Computed values

Ni5Pt3 (Cmmm, no. 65), (221)-oriented surface; r2SCAN; surface energy σ 1.78 J/m2
HfO2 (Pbca, no. 61), (210)-oriented surface; r2SCAN; surface energy σ 1.27 J/m2
KGe2(AsO4)3 (R-3, no. 148), (10-14)-oriented surface; PBEsol; surface energy σ 0.63 J/m2
ordered MnNi2In0.5Ga0.5 (P4/mmm, no. 123), (113)-oriented surface; r2SCAN; surface energy σ 1.74 J/m2
V5B6 (I4_1/amd, no. 141), (110)-oriented surface; r2SCAN; surface energy σ 3.39 J/m2
Mg15BeO16 (P4_2/mmc, no. 131), (001)-oriented surface; r2SCAN; surface energy σ 0.05 J/m2
Li3CuGa2Al2Ge8N16 (P1), (1-11) surface; r2SCAN (remark: may be polar); surface energy σ 1.88 J/m2
ScZr2C2N (Immm, no. 71), (001)-oriented surface; r2SCAN; surface energy σ 1.56 J/m2
NbMnCo2 (P4/mmm, no. 123), (103)-oriented surface; r2SCAN; surface energy σ 2.56 J/m2
PbLa7GaAl7O24 (P1, no. 1), (110)-oriented surface; r2SCAN (remark: may be polar); surface energy σ 1.54 J/m2
Pt4ZnGa4Si3 (P-42m, no. 111), (221)-oriented surface; r2SCAN; surface energy σ 1.13 J/m2
Sr8Ti7SiO24 (R-3, no. 148), (10-11)-oriented surface; r2SCAN; surface energy σ 1.22 J/m2